Calculated properties

At the transition-state theory on r²SCAN+rVV10 level, the reaction MoCl5 → MoCl4* + Cl* at a full inhibitor layer of butanethiol (bound by BuSH → C4H9S* + ½ H2; 5.6 per nm²) on TiN (100), bare (10 Pa gas pressure, 1.78 nm² cell) (remark: not checked against measurements; from a constrained structure, not a true saddle; other bonds change too; the inhibitors move aside, over an unknown barrier; the reference layer relaxed to a lower form; the top may be a constrained point on the way into the layer; with estimated vibrations) shows a log10 of the reverse rate constant in s⁻¹ (400 °C) of -0.4.

According to transition-state theory on optB88-vdW//r²SCAN+rVV10, the reaction AlMe3 → C3H8Al* + H* (by C-H scission; AlMe3 = trimethylaluminium) at a full inhibitor layer of butanethiol (bound by BuSH → C4H9S* + ½ H2; 5.7 per nm²), less one molecule per cell, on bare ruthenium(0001) (10 Pa gas pressure, 1.57 nm² cell) (remark: not checked against measurements; from a constrained structure, not a true saddle; other bonds change too; the top may be a constrained point on the way into the layer; with estimated vibrations) has a log10 of the reverse rate constant in s⁻¹ (250 °C) of 1.6.

According to transition-state theory on r²SCAN+rVV10, the reaction HfCp(NMe2)3 → C11H22HfN3* + H* (by C-H scission; HfCp(NMe2)3 = (cyclopentadienyl)tris(dimethylamido)hafnium) on bare tungsten(110) (10 Pa gas pressure, 1.13 nm² cell) (remark: this method missed its lab check on sticking probabilities; crowded by its periodic images) has a log10 of the reverse rate constant in s⁻¹ (250 °C) of 1.8 and a log10 of the reaction probability per collision (250 °C) of 0.0.

According to transition-state theory on rev-vdW-DF2//r²SCAN+rVV10, the reaction [C6H5N]H* + Mo(NtBu)2(NMe2)2 → [C6H5N]Mo(NtBu)2(NMe2)* + HNMe2 (Mo(NtBu)2(NMe2)2 = bis(tert-butylimido)bis(dimethylamido)molybdenum) at a full inhibitor layer of aniline (bound by aniline + OH* → C6H6N* + H2O; 4.5 per nm²), less one molecule per cell, on amorphous Al2O3 surface bearing 7.2 OH groups per nm² (10 Pa gas pressure, 1.11 nm² cell) (remark: not checked against measurements; one patch of a glass that a learned potential made; the slab has a lower form; with estimated vibrations) has a log10 of the reverse rate constant in s⁻¹ (250 °C) of 9.1 and a log10 of the reaction probability per collision (250 °C) of -31.0.

At the transition-state theory on r²SCAN+rVV10 level, the reaction [C2H2N3]* + Ru(EtCp)2 → EtCp* + [C2H2N3]Ru(EtCp) (Ru(EtCp)2 = bis(ethylcyclopentadienyl)ruthenium) at a full inhibitor layer of 1,2,4-triazole (bound by triazole + OH* → C2H2N3* + H2O; 3.4 per nm²) on amorphous SiO2 with 4.1 OH per nm² (1.45 nm² cell, gas at 10 Pa) (remark: not checked against measurements; a higher saddle may lie on the way; from a constrained structure, not a true saddle; one patch of a glass that a learned potential made; the by-product is still bonded; the slab has a lower form; with estimated vibrations) shows a log10 of the reverse rate constant in s⁻¹ (250 °C) of 1.2.

According to transition-state theory on optB88-vdW//r²SCAN+rVV10, the reaction MoCl5 → MoCl4* + Cl* at a full inhibitor layer of 3-hexyne (bound by hexyne + H* → C6H11*; 2.7 per nm²) on amorphous MoO3 with 4.1 OH per nm² (a model of molybdenum's native oxide) (1.46 nm² cell, gas at 10 Pa) (remark: not checked against measurements; a product has no bond to the surface, and might desorb; a surface atom is drawn up, over an unknown barrier; an unconfirmed saddle; may be too low, as electrons probably enter the slab's coarsely sampled conduction band; one patch of a glass that a learned potential made; with estimated vibrations) has a log10 of the reverse rate constant in s⁻¹ (400 °C) of 7.1.

At the transition-state theory on rev-vdW-DF2//r²SCAN+rVV10 level, the reaction [C2H3O2]* + MoCl5 → Cl* + [C2H3O2]MoCl4* at a full inhibitor layer of acetic acid (bound by AcOH + OH* → C2H3O2* + H2O; 5.7 per nm²) on Co native oxide surface model: wurtzite CoO(0001), 5.7 OH/nm², all bridging (10 Pa gas pressure, 1.40 nm² cell) (remark: not checked against measurements; from a constrained structure, not a true saddle; its electronic state is in doubt; other bonds change too; this method nearly closes the oxide's gap; with estimated vibrations) shows a log10 of the reverse rate constant in s⁻¹ (400 °C) of 8.4.

According to transition-state theory on r²SCAN+rVV10, the reaction O-H* + HfCl4 → O-HfCl3* + HCl at a full inhibitor layer of acetic acid (bound by AcOH + OH* → C2H3O2* + H2O; 3.4 per nm²), less one molecule per cell, on amorphous WO3 with 4.1 OH per nm² (a model of tungsten's native oxide) (1.46 nm² cell, gas at 10 Pa) (remark: not checked against measurements; one patch of a glass that a learned potential made; with estimated vibrations) has a log10 of the reverse rate constant in s⁻¹ (250 °C) of 12.5 and a log10 of the reaction probability per collision (250 °C) of 0.0.

According to transition-state theory on r²SCAN+rVV10, the reaction [C5H7O2]* + HfCp(NMe2)3 → NMe2* + [C5H7O2]Hf(C5H5)(NMe2)2* (HfCp(NMe2)3 = (cyclopentadienyl)tris(dimethylamido)hafnium) at a full inhibitor layer of acetylacetone (enol) (bound by Hacac → C5H7O2* + ½ H2; 2.7 per nm²), less one molecule per cell, on bare copper(111) (10 Pa gas pressure, 1.48 nm² cell) (remark: not checked against measurements; a product has no bond to the surface, and might desorb; an unconfirmed saddle; with estimated vibrations) has a log10 of the reverse rate constant in s⁻¹ (250 °C) of -1.6.

According to transition-state theory on ωB97M-V//r²SCAN+rVV10, the reaction HfCl4 → HfCl3* + Cl* at a full inhibitor layer of butylamine (bound by BuNH2 + OH* → C4H10N* + H2O; 4.2 per nm²) on amorphous HfO2 surface bearing 6.7 OH groups per nm² (10 Pa gas pressure, 1.19 nm² cell) (remark: not checked against measurements; from a constrained structure, not a true saddle; one patch of a glass that a learned potential made; other bonds change too; with estimated vibrations) has a log10 of the reverse rate constant in s⁻¹ (250 °C) of 6.2 and a log10 of the forward rate per site in s⁻¹, ignoring the reverse reaction (250 °C) of 4.1.

At the transition-state theory on rev-vdW-DF2//r²SCAN+rVV10 level, the reaction MoCl5 → MoCl4* + Cl* at a full inhibitor layer of imidazole (bound by imidazole → C3H3N2* + ½ H2; 5.9 per nm²) on bare molybdenum(110) (10 Pa gas pressure, 1.54 nm² cell) (remark: not checked against measurements; each molecule is taken to wait as the bound ion; with estimated vibrations) shows a log10 of the reverse rate constant in s⁻¹ (400 °C) of 3.3.

According to transition-state theory on rev-vdW-DF2//r²SCAN+rVV10, the reaction Ru(EtCp)2 → C14H17Ru* + H* (by C-H scission; Ru(EtCp)2 = bis(ethylcyclopentadienyl)ruthenium) at a full inhibitor layer of aniline (bound by aniline → C6H6N* + ½ H2; 3.4 per nm²) on bare WC(0001), ending in W (10 Pa gas pressure, 0.88 nm² cell) (remark: not checked against measurements; an unconfirmed saddle; other bonds change too; with estimated vibrations) has a log10 of the reverse rate constant in s⁻¹ (250 °C) of 8.0 and a log10 of the reaction probability per collision (250 °C) of -9.6.

At the transition-state theory on ωB97M-V//r²SCAN+rVV10 level, the reaction O-H* + HfI4 → O-HfI3* + HI on OH/NH-covered β-Si3N4(0001), with 6.0 OH nm⁻² and 6.0 NH nm⁻² (10 Pa gas pressure, 1.50 nm² cell) (remark: r2SCAN+rVV10 missed its lab check on sticking probabilities; a lower path may exist; the slab has a lower form) shows a log10 of the reverse rate constant in s⁻¹ (250 °C) of 2.5 and a log10 of the reaction probability per collision (250 °C) of -4.6.

At the transition-state theory on HSE06-D3(BJ)//r²SCAN+rVV10 level, the reaction O-H* + Hf(NMe2)4 → O-Hf(NMe2)3* + HNMe2 (Hf(NMe2)4 = tetrakis(dimethylamido)hafnium) at a full inhibitor layer of aniline (bound by aniline + OH* → C6H6N* + H2O; 2.7 per nm²) on amorphous TiO2 surface bearing 4.1 OH groups per nm² (10 Pa gas pressure, 1.46 nm² cell) (remark: not checked against measurements; a surface atom is drawn up, over an unknown barrier; one patch of a glass that a learned potential made; with estimated vibrations) shows a log10 of the reverse rate constant in s⁻¹ (250 °C) of 4.8, a Arrhenius activation energy of desorption of the gaseous product (250 °C) of 1.40 eV and a log10 of the rate constant of desorption of the gaseous product in s⁻¹ (250 °C) of 4.5.

According to transition-state theory on r²SCAN+rVV10, the reaction hexyne → C6H9* + H* (by C-H scission; hexyne = 3-hexyne) on clean TiSi2(001) with the C54 structure (10 Pa gas pressure, 1.57 nm² cell) (remark: this method missed its lab check on sticking probabilities; the slab has a lower form) has a log10 of the reverse rate constant in s⁻¹ (250 °C) of 9.9 and a log10 of the reaction probability per collision (250 °C) of 0.0.

According to transition-state theory on optB88-vdW//r²SCAN+rVV10, the reaction O-H* + Hf(NMe2)4 → O-Hf(NMe2)3* + HNMe2 (Hf(NMe2)4 = tetrakis(dimethylamido)hafnium) at a full inhibitor layer of acetylacetone (enol) (bound by Hacac + OH* → C5H7O2* + H2O; 3.1 per nm²), less one molecule per cell, on amorphous Ta2O5 with 4.7 OH per nm² (1.27 nm² cell, gas at 10 Pa) (remark: not checked against measurements; one patch of a glass that a learned potential made; other bonds change too; the slab has a lower form; with estimated vibrations) has a log10 of the reverse rate constant in s⁻¹ (250 °C) of 8.3, a log10 of the rate constant of desorption of the gaseous product in s⁻¹ (250 °C) of 12.8 and a log10 of the reaction probability per collision (250 °C) of 0.0.